DFT results

Compound  Symmetry  System  Theory  DOS near E<sub>F</sub> (about ±0.2 eV) [states/eV per atom]  ⟨v<sub>F</sub>⟩ [10⁵ m/s]
TiNb<sub>2</sub>Mg  P4/mmm  lattice fixed to that of MgZr<sub>2</sub>Ti  r2SCAN-L  1.513  1.891